Calculations on vacancy-containing ZrO2, antipolar o-phase (Pbca), 1.56% of O lattice sites unoccupied without compensation (Zr32O63 cell, energetically most favorable orientation of this phase when held to the polar phase's (111) plane at +2% equibiaxial strain) with HSE06 on r2SCAN+rVV10 geometries (remark: not checked against measurements) yield an offset of the highest occupied level from that of the polar Pca2_1 film, aligned at the anions of -0.02 eV and an anion-aligned conduction band edge, with the polar Pca21 film's conduction band edge as zero of -0.09 eV.
Calculations on monoclinic (P21/c) HfO2 with Ti on 6.25% of the cation sites (clamped to the polar phase's (001) plane at +2% biaxial strain, in its own lowest orientation, one quasi-random Hf30Ti2O64 cell) with HSE06 on r2SCAN+rVV10 geometries (remark: not checked against measurements) yield an offset of the highest occupied level from that of the polar Pca2_1 film, aligned at the anions of 0.11 eV and an anion-aligned conduction band edge, with the polar Pca21 film's conduction band edge as zero of 0.02 eV.
With HSE06 on r2SCAN+rVV10 geometries, we obtain for tetragonal (P42/nmc) ZrO2 with Sc on 12.5% of the cation sites and compensating vacancies on 3.12% of the O sites (clamped to the polar phase's (001) plane at 0% biaxial strain, in its own lowest orientation, one quasi-random Zr28Sc4O62 cell) (remark: not checked against measurements) an offset of the highest occupied level from that of the polar Pca2_1 film, aligned at the anions of -0.15 eV and an anion-aligned conduction band edge, with the polar Pca21 film's conduction band edge as zero of 0.32 eV.
With HSE06 on r2SCAN+rVV10 geometries, we obtain for antipolar orthorhombic (Pbca) HfO2 doped with 6.25 cat.% Lu, charge-compensated by oxygen vacancies on 1.56% of the O sites (epitaxially strained to the (111) plane of the polar phase at 0% biaxial strain, in its own lowest-energy orientation, single Hf30Lu2O63 SQS) (remark: not checked against measurements) an offset of the highest occupied level from that of the polar Pca2_1 film, aligned at the anions of -0.10 eV and an anion-aligned conduction band edge, with the polar Pca21 film's conduction band edge as zero of 0.02 eV.
Calculations on monoclinic (P21/c) Hf0.5Zr0.5O2 with Sc on 12.5% of the cation sites and compensating vacancies on 3.12% of the O sites (clamped to the polar phase's (001) plane at 0% biaxial strain, in its own lowest orientation, one quasi-random Hf14Zr14Sc4O62 cell) with HSE06 on r2SCAN+rVV10 geometries (remark: not checked against measurements) yield an offset of the highest occupied level from that of the polar Pca2_1 film, aligned at the anions of -0.06 eV and an anion-aligned conduction band edge, with the polar Pca21 film's conduction band edge as zero of -0.22 eV.
Calculations on oxygen-deficient ferroelectric o-phase HfO2 (Pca2_1), uncompensated, O-site vacancy fraction 3.12% (Hf32O62 cell, energetically most favorable orientation of this phase when held to the polar phase's (111) plane at 0% equibiaxial strain) with HSE06 on r2SCAN+rVV10 geometries (remark: not checked against measurements) yield an offset of the highest occupied level from that of the polar Pca2_1 film, aligned at the anions of 0.00 eV and an anion-aligned conduction band edge, with the polar Pca21 film's conduction band edge as zero of 0.00 eV.
With HSE06 on r2SCAN+rVV10 geometries, we obtain for titanium-doped o-HfO2 (Pbcn), dopant content 12.5% of cation sites (epitaxially strained to the (001) plane of the polar phase at -2% biaxial strain, in its own lowest-energy orientation, single Hf28Ti4O64 SQS) (remark: not checked against measurements) an offset of the highest occupied level from that of the polar Pca2_1 film, aligned at the anions of -0.44 eV and an anion-aligned conduction band edge, with the polar Pca21 film's conduction band edge as zero of 0.01 eV.
With HSE06 on r2SCAN+rVV10 geometries, we obtain for tetragonal (P42/nmc) Hf0.5Zr0.5O2 with Sr on 3.12% of the cation sites and compensating vacancies on 1.56% of the O sites (clamped to the polar phase's (111) plane at +2% biaxial strain, in its own lowest orientation, one quasi-random Zr16Hf15SrO63 cell) (remark: not checked against measurements; the tetragonal cell is distorted, and is tetragonal only on average) an offset of the highest occupied level from that of the polar Pca2_1 film, aligned at the anions of -0.04 eV and an anion-aligned conduction band edge, with the polar Pca21 film's conduction band edge as zero of 0.49 eV.
Calculations on Sn-doped m-ZrO2 (P21/c), 6.25 cat% Sn (epitaxially strained to the (111) plane of the polar phase at 0% biaxial strain, in its own lowest-energy orientation, single Zr30Sn2O64 SQS) with HSE06 on r2SCAN+rVV10 geometries (remark: not checked against measurements; the monoclinic phase is strongly distorted) yield an offset of the highest occupied level from that of the polar Pca2_1 film, aligned at the anions of -0.21 eV and an anion-aligned conduction band edge, with the polar Pca21 film's conduction band edge as zero of 0.10 eV.
With HSE06 on r2SCAN+rVV10 geometries, we obtain for polar orthorhombic (Pca21) HfO2 with Gd on 6.25% of the cation sites and compensating vacancies on 1.56% of the O sites (epitaxially strained to the (001) plane of the polar phase at -1% biaxial strain, in its own lowest-energy orientation, single Hf30Gd2O63 SQS) (remark: not checked against measurements; 4f levels left out) an offset of the highest occupied level from that of the polar Pca2_1 film, aligned at the anions of 0.00 eV and an anion-aligned conduction band edge, with the polar Pca21 film's conduction band edge as zero of 0.00 eV.
Calculations on P21/c ZrO2 (on a (011) polar-phase template at +3% epitaxial strain, each phase in its own minimum-energy orientation) with HSE06 on r2SCAN+rVV10 geometries (remark: not checked against measurements) yield an offset of the highest occupied level from that of the polar Pca2_1 film, aligned at the anions of -0.09 eV and an anion-aligned conduction band edge, with the polar Pca21 film's conduction band edge as zero of -0.16 eV.
With HSE06 on r2SCAN+rVV10 geometries, we obtain for antipolar orthorhombic (Pbca) ZrO2 doped with 6.25 cat.% Ga, charge-compensated by oxygen vacancies on 1.56% of the O sites (epitaxially strained to the (001) plane of the polar phase at 0% biaxial strain, in its own lowest-energy orientation, single Zr30Ga2O63 SQS) (remark: not checked against measurements) an offset of the highest occupied level from that of the polar Pca2_1 film, aligned at the anions of -0.02 eV and an anion-aligned conduction band edge, with the polar Pca21 film's conduction band edge as zero of 0.02 eV.